First-principles data

HSE06 on r²SCAN geometries run on non-crystalline In-Zn oxide of metal composition In:Zn = 1:2, Zn atom (neighbours O at 1.99, 1.99, 1.99 and 2.07 Å; H at 1.78 Å; nearest metal Zn at 2.93 Å; 1.78 Å from the defect) at an O vacancy with one H 2.9 Å away (charge -1; as H on metal; the missing O was bonded to 1 In and 3 Zn; the metals nearest to the vacant site are Zn at 1.5 Å, Zn at 1.6 Å, Zn at 1.9 Å, In at 2.7 Å and In at 2.9 Å) (remark: such values missed their lab check; a learned potential made the glass; metals trap two of the electrons, and in HSE06 such forms are almost never as stable as charge +1) finished: ⁶⁷Zn quadrupole coupling C_Q (eQV_zz/h) = -12.0 MHz, quadrupole asymmetry parameter η = 0.83
PBEsol ΔSCF on r²SCAN+rVV10 geometries run on hydroxylated monoclinic HfO2(001), with 7.6 bridging OH per nm², surface O atom (bonded to 2 Hf, and to Hf of the adsorbate; 0.1 Å below the adsorbate-free surface's top heavy atom; O-Hf 2.05 to 2.15 Å, O-adsorbate Hf 2.03 Å; one of 2 alike) beside the adsorbed product of the step O-H* + O-Hf(NMe2)3* → (O)2Hf(NMe2)2* + HNMe2 (earlier: Hf(NMe2)4 binds at O-H and loses NMe2 as HNMe2), coverage 0.95 per nm² (remark: its lab check passed, but had no case like this; the product may have lower forms) finished: BE(O 1s) relative to E_vac of the surface prior to adsorption (single-line experimental calibration) = 535.18 eV, O 1s chemical shift referenced to the substrate's own O 1s line = -0.23 eV
HSE06 run on AlN, Sb_N, charge -1, spin 1/2, about Cs symmetry, nucleus: Al with 4 N at 1.86 to 1.90 Å, 4.92 Å from the atom with the most spin, mean of 2 alike (remark: the isotropic part lacks core polarization) finished: smallest-magnitude principal value of the ²⁷Al hyperfine tensor = 39.5 MHz, principal ²⁷Al hyperfine coupling of second-largest magnitude = 39.6 MHz, aluminum-27 A-tensor principal value with the largest magnitude = 44.2 MHz
harmonic transition-state theory on r²SCAN+rVV10//rev-vdW-DF2 run on reaction SiH3N(CH3)2* → SiH2N(CH3)2* + H* on Si-terminated CoSi2(111) precovered with 2.7 Me-amd per nm², 1.49 nm² cell, Me-amd: N,N'-dimethylacetamidinate (remark: the same calculation in rev-vdW-DF2 missed its lab check on clean surfaces' barriers; an adsorbed state may be short-lived; the layer has a lower arrangement that the search missed; may be too fast, as any rise to the separated fragments isn't counted) finished: 200 °C forward rate constant, log10(k/s⁻¹) = 5.6, 300 °C forward rate constant, log10(k/s⁻¹) = 6.6, 400 °C forward rate constant, log10(k/s⁻¹) = 7.3
PBEsol run on hydroxylated alpha-Al₂O₃ (0001) carrying 15.3 × 10¹⁴ bridging OH/cm², band of the bend of OH bonded to two Al (the highest in wavenumber of 3 such; one mode per cell) at the reacting site after the step O-H* + SiPh(OMe)3 → O-SiPh(OMe)2* + MeOH, cell area 1.4 nm² (remark: not checked against measurements; the product may have lower forms; rough, from few k-points) finished: total in-plane IR intensity per cell (both components added) = 160 km/mol
HSE06 run on cubic Y2O3 [Ia-3], Hf on Y's site next to interstitial H, charge +1, spin 1/2, on the Y site with 6 O at a mean 2.28 Å, about C1 symmetry, nucleus: O with 4 Y at 2.26 to 2.33 Å and 1 H at 2.42 Å, 2.42 Å from the atom with the most spin (remark: this charge is never the stable one) finished: ¹⁷O principal hyperfine coupling constant (smallest in magnitude) = -7.01 MHz, ¹⁷O principal hyperfine coupling constant (middle by magnitude) = -7.15 MHz, ¹⁷O principal hyperfine coupling constant (largest in magnitude) = -48.4 MHz, core correction A1c to the ¹⁷O Fermi-contact hyperfine coupling = 11.7 MHz
RPBE//r²SCAN+rVV10 run on slab of Si(110) whose top-layer atoms are each capped with one F, etch step (*Si)SiF3 + H2O(g) → *SiH + SiF3(OH)(g) (H2O breaking the last Si-Si back bond; once the site has reacted with 2 F2), 1.25 nm² surface cell (remark: r2SCAN+rVV10 missed its lab check on barriers) finished: reaction barrier measured from the adsorbed initial state = 1.22 eV, ETS (relative to separated reactants) = 1.24 eV
r²SCAN + T-matrix and Boltzmann transport run on ZnTe, Sb_Te, net charge -1 per defect, number density 1 x 10^20/cm^3, scattering by free charge carriers excluded (remark: this method missed its lab check on dopants that give free carriers; the defect's scattering is probably a little low; the change in the bonds probably reaches beyond the atoms calculated) finished: κL (300 K, boundary MFP 20 nm) = 2.92 W/mK, κL (300 K, boundary MFP 100 nm) = 6.28 W/mK, κL (300 K, boundary MFP 1000 nm) = 12.3 W/mK
r²SCAN on HSE06 geometries run on β-Ga₂O₃ [C2/m], Mg_Ga-Be_Ga pair, charge -1, spin 1/2, on the Ga site with 4 O at a mean 1.84 Å and the Ga site with 6 O at a mean 2.00 Å, about C1 symmetry, nucleus: Mg with 6 O at 2.00 to 2.17 Å, part of the defect, 2.17 Å from the atom with the most spin (remark: the isotropic part lacks core polarization) finished: ²⁵Mg Fermi contact term a_iso = 1.63 MHz, anisotropic ²⁵Mg hyperfine coupling constant b (A∥ = a + 2b) = -0.18 MHz
r²SCAN with a full core hole run on a-In–Ga–Zn–O with cation ratio In:Ga:Zn = 1:1:2, O atom (of those within 4 Å) whose 1s level changes most at an O vacancy (charge 0) (remark: such values missed their lab check; a learned potential made the glass; some sites may ionize in a larger cell; some sites aren't minima in HSE06; some sites include a lasting rearrangement of the glass) finished: arithmetic mean of the oxygen K-edge onsets of the 3 sites with bonds to 1 indium, 1 gallium and 1 zinc atoms (defined at 0.25 Mb, 1 eV spectral broadening, energy axis calibrated with the measured ZnO peak) = 531.74 eV, arithmetic mean of the oxygen K-edge onsets of the 7 sites with bonds to 1 indium, 1 gallium and 2 zinc atoms (defined at 0.25 Mb, 1 eV spectral broadening, energy axis calibrated with the measured ZnO peak) = 532.00 eV, photon energy at which the O K-edge cross-section first reaches 0.25 Mb, averaged over the 3 sites bonded to 1 In and 3 Zn (1 eV broadening, calibrated to the measured ZnO peak) = 531.90 eV, O K-edge NEXAFS centroid position (528 to 548 eV, broadened by 1 eV, energy axis calibrated on the experimental ZnO peak, mean of 32 absorbing sites) = 538.51 eV, center of gravity of the O K-edge absorption spectrum between 528 and 548 eV (broadened by 1 eV, calibrated against the measured peak of ZnO, lowest of 32 sites) = 537.92 eV, highest of 32 site-resolved oxygen K-edge absorption centroids (taken from 528 to 548 eV, spectra broadened by 1 eV and calibrated to the experimental ZnO peak) = 538.95 eV
r2SCAN run on a-In–Ga–Zn–O with cation ratio In:Ga:Zn = 3:2:1, In atom (bonded to 6 O at 2.06 to 2.40 Å), pristine, quenched model 3 (remark: such values missed their lab check, which had only other elements; a learned potential made the glass) finished: ¹¹⁵In quadrupolar coupling constant C_Q = -204 MHz, quadrupole asymmetry parameter η = 0.19
HSE06 run on GaN, Si_Ga-Cd_Ga pair, charge +1, spin 1/2, about C1 symmetry, nucleus: N with 3 Ga at 1.95 Å and 1 Cd at 2.27 Å, with the most spin finished: isotropic ¹⁴N hfcc = 21.4 MHz, dipolar hyperfine coupling T of ¹⁴N (A∥ = A_iso + 2T) = 27.9 MHz, ¹⁴N nuclear quadrupole coupling constant = 3.83 MHz, η = 0.04, atomic spin population (Voronoi partitioning) = 0.578 electrons, PAW-sphere s spin population of the atom = 0.015 electrons
harmonic transition-state theory on optB88-vdW//rev-vdW-DF2 run on the reaction RhF6* → RhF5* + F* on Si-terminated MnP-type RhSi(011) (axes b < a < c) precovered with 3.8 N(CH3)2 per nm², 1.58 nm² cell (remark: the same calculation in rev-vdW-DF2 missed its lab check on clean surfaces' barriers; the layer rearranges into a higher form than its reference, and a lower one may exist; may be too fast, as any rise to the separated fragments isn't counted) finished: 200 °C forward rate constant, log10(k/s⁻¹) = 10.8, 300 °C forward rate constant, log10(k/s⁻¹) = 11.2, 400 °C forward rate constant, log10(k/s⁻¹) = 11.4
HSE06 on r²SCAN geometries run on 3C-SiC (F-43m) with O on 3.12% of the Si sites (1.5×10²¹ cm⁻³), periodic array of neutral dopants, at the undoped r2SCAN lattice, site symmetry mm2, no spin-orbit coupling (remark: not checked against measurements) finished: ΔEV on doping (host-core aligned) = -0.011 eV, valence-band-edge spectral weight after doping = 88 %, oxygen character of the valence band edge = 4.2 %, valence-band-edge spin splitting ΔEv (minority − majority) = 0.049 eV, CBM energy of the doped crystal relative to the pristine CBM, after alignment at the host cores = 0.203 eV, remaining spectral weight at the bottom of the conduction band = 92 %
RPBE//rev-vdW-DF2 run on Ru(CH2CHCHCH2)(PhEt) adsorbed on Ru(0001) precovered with 7.5 CO per nm², 1.59 nm² cell, PhEt: ethylbenzene (remark: the same calculation in rev-vdW-DF2 missed its lab check on clean surfaces; an adsorbate's ring lies on the surface, and has nearly left its metal; an adsorbed state may be short-lived) finished: energy of adsorption (negative = exothermic) = 3.06 eV
rev-vdW-DF2 run on reaction HfCp2* → Hf(cyclo[CCHCHCHCH])(Cp)* + H* on Hf/N-terminated HfN(100) (remark: this method missed its lab check) finished: activation energy (Ea) relative to the adsorbed reactant state = 0.90 eV
r2SCAN run on MgO, B_Mg-Al_Mg pair, charge +2, Cs symmetry, local vibrational mode: the 3rd highest of 4, mostly of atoms other than the defect's B and Al (remark: its lab check passed, but had no case like this) finished: ¹¹B→¹⁰B isotope shift of the harmonic frequency for the defect's B atom = 2.2 1/cm
r2SCAN run on amorphous In-Ga-Zn oxide (In:Ga:Zn = 1:4:1), O atom (bonded to 1 In, 2 Ga and 1 Zn; 2.53 Å from the defect) at an O vacancy holding one H (charge -1; as H on metal; the missing O was bonded to 1 In and 2 Ga; nearest metals In at 1.7 Å, Ga at 1.9 Å, Ga at 1.9 Å, Ga at 3.2 Å and Ga at 3.6 Å) (remark: such values missed their lab check; a learned potential made the glass; metals trap two of the electrons, and in HSE06 such forms are almost never as stable as charge +1) finished: NQCC C_Q for ¹⁷O = -3.47 MHz, quadrupole asymmetry parameter η = 0.48
B2GP-PLYP-D3(BJ)//ωB97X-D3(BJ) run on the gas-phase dissociative electron attachment e⁻ + Zr(NMe2)3(SMe) → Zr(NMe2)3⁻ + SMe (remark: not checked against measurements) finished: thermodynamic threshold energy at 0 K = 3.74 eV
PBEsol run on (111) superlattice composed of the perovskites SrTiO₃ and BaZrO₃, alternating layers 1 and 1 cation planes thick, no external stress, P1 structure, pseudocubic setting with a ≤ b ≤ c (remark: not checked against measurements; its symmetry isn't settled) finished: lattice constant a = 4.027 Å, lattice parameter b = 4.027 Å, cell parameter along the c axis = 4.056 Å, volume per f.u. = 65.76 Å^3, mean metal–anion–metal bridging angle between octahedra = 171.2 degrees
PBEsol ΔSCF on r²SCAN+rVV10 geometries run on bare rutile TiO2(110), O atom (in OH; bonded to H, and to Ti of the surface) of the adsorbed product of the step H2O → OH* + H* (H2O dissociates at a bond to H), coverage 0.87 per nm² (remark: not checked against measurements; the product may have lower forms) finished: O 1s core-level shift with respect to O bound to 2 H atoms in gaseous H₂O = -2.86 eV
DD-RSH-CAM run on monoclinic As2Se3 [P21/c], Cr on As's site, on the 4e site with 3 Se neighbours at a mean 2.42 Å (remark: less sure for a partly filled d or f shell; this method missed its lab check) finished: E(0/+1) - E_VBM = 0.13 eV, E_CBM - E(0/+1) = 2.02 eV, E(-1/0) - E_VBM = 0.97 eV, E_CBM - E(-1/0) = 1.19 eV
PBEsol run on CoAl [Pm-3m], antisite disorder, long-range order parameter 0.75, where 1 is ordered and 0 random, begun with parallel moments (remark: from only two cells) finished: DOS at EF = 0.71 states/(eV atom), energy per atom relative to the perfect crystal = 0.188 eV per atom
PBEsol run on β-Si3N4(0001) with 6.0 NH2 and 6.0 NH per nm², band of the bend of NH bonded to two Si (the higher in wavenumber of 2 such; 2 modes per cell) at the reacting site before the step N-H* + MoCl5 → N-MoCl4* + HCl, 1.5 nm² cell (remark: not checked against measurements; rough, from few k-points) finished: total in-plane IR intensity per cell (both components added) = 480 km/mol
r2SCAN run on amorphous In-Ga oxide (In:Ga = 1:1), O atom (bonded to 4 In at 2.07 to 2.38 Å), defect-free, quenched sample 5 (remark: such values missed their lab check; a learned potential made the glass) finished: NQCC C_Q for ¹⁷O = -2.14 MHz, quadrupole asymmetry parameter η = 0.38
HSE06 (relaxed in HSE06) run on vacancy–hydrogen complex with two H in one V_O in low-density amorphous InGaZnO₄ (4.75 g/cm³), averaged across sites (remark: a learned potential made the glass; not checked against measurements) finished: lowest barrier for a single H hop between metal atoms, charge state 0 = 0.79 eV
rev-vdW-DF2 run on NH₂N adsorbed on the Ir(100) surface (remark: this method missed its lab check) finished: reaction energy of formation from gaseous NH₃ and gaseous H₂ = 0.73 eV
rev-vdW-DF2 run on atomic O adsorbed on Ru/Si-terminated CsCl-type RuSi(110) precovered with 12.3 O per nm², 0.97 nm² cell (remark: the surface itself rearranges; the layer rearranges into a higher form than its reference, and a lower one may exist; the layer has a lower arrangement that the search missed; the search may have missed a lower arrangement of the layer; may include a further rebuilding of the surface) finished: closest O(ads)–Si(surf) contact = 1.68 Å, closest O(ads)–Ru(surf) contact = 2.00 Å
r2SCAN run on Co substituting for Ru at the coincidence interface of RuAl(110) with Ti-terminated TiN(111), solute coverage 1 atom per 1.64 nm², 13:21 coincidence cell, 11.3° rotation, TiN strained 1.7% and -1.2% (remark: not checked against measurements; an idealized interface, with no sites tried inside the TiN) finished: segregation energy at the most stable site, relative to a substitutional site in bulk RuAl (negative = favorable segregation) = -0.08 eV
transition-state theory with Eckart tunneling on PBE0-D3(BJ)//ωB97X-D3(BJ) run on ligand exchange between Ga(C₂H₅)₃ and SiH₃N(CH₃)₂ to give Ga(N(CH₃)₂)(C₂H₅)₂ and SiH₃CH₂CH₃ in the gas phase (remark: not checked against measurements) finished: log10 of the bimolecular rate constant in cm³/(molecule·s) at 100 °C (high-pressure limit) = -24.2, log10 of the bimolecular rate constant in cm³/(molecule·s) at 200 °C (high-pressure limit) = -22.6, log10 of the bimolecular rate constant in cm³/(molecule·s) at 300 °C (high-pressure limit) = -21.5, log10 of the bimolecular rate constant in cm³/(molecule·s) at 400 °C (high-pressure limit) = -20.7
r²SCAN+rVV10 run on clean (110)-oriented InP surface, O atom (bonded to C, and to In of the surface) of intact adsorbed HCOOH, surface coverage 0.68 nm⁻² finished: oxygen–carbon bond length = 1.23 Å, adsorbate–substrate bond distance d(O–In) = 2.29 Å, vertical distance above the highest heavy atom of the adsorbate-free surface = 1.1 Å
harmonic transition-state theory on optB88-vdW//rev-vdW-DF2 run on the reaction HCHO* → HCO* + H* on Rh(111) precovered with 1.9 (EtCp) per nm², 1.57 nm² cell (remark: the same calculation in rev-vdW-DF2 missed its lab check on clean surfaces' barriers; any barrier to entering the layer is left out) finished: common logarithm of the reaction probability per surface collision from the gas phase at 300 °C, layer blocking not included = 0.0